Simulation summary

* trigonal AgCoGaF6 [No. 150]: r2SCAN net magnetic moment 0.33 μB/atom
* orthorhombic Fe3Ni2 [No. 69], +1% biaxial (001) strain at constant perpendicular cell length: LDA (VWN) net magnetic moment 1.61 μB/atom; vs lab value: unstrained Fe0.6Ni0.4 (alloy, Fm-3m): saturation moment per atom 1.82 μB
* trigonal YbMn2Sb2 [No. 164], -3% biaxial (0001) strain at constant perpendicular cell length: PBE net magnetic moment 0.00 μB/atom
* orthorhombic Mn2CoPtNi4 [No. 25]: r2SCAN net magnetic moment 1.50 μB/atom
* orthorhombic Gd2Cu9Al [No. 65]: PBE+U net magnetic moment 0.00 μB/atom
* monoclinic Na7Mn5O12 [No. 5]: PBE+U net magnetic moment 0.75 μB/atom
* rhombohedral NiZnTi2O6 [No. 146]: WC net magnetic moment 0.20 μB/atom
* rhombohedral Fe2O3 (diiron trioxide) [No. 167], +1.5% uniaxial deformation along [1-100], cell otherwise fixed: PBE net magnetic moment 0.40 μB/atom; vs lab value: unstrained Fe2O3 (α (hematite), R-3c): saturation moment per atom 0.002 μB (in a saturating field, along perpendicular to [111], weak ferromagnetic moment of canted antiferromagnet)